DFT results

We ran LAK on r2SCAN geometries on an In atom (bonded to 5 O; 3.72 Å from the defect) at interstitial H (charge -1; as H on metal; nearest metals In at 1.8 Å, In at 2.9 Å, Zn at 3.3 Å, In at 3.4 Å and Zn at 3.5 Å) in amorphous InGaZnO4 of low density (5.24 g/cm³) (remark: such values missed their lab check, which had only other elements; a learned potential made the glass; usually not the lowest form at this charge) and found that its C_Q(¹¹⁵In) is 202 MHz.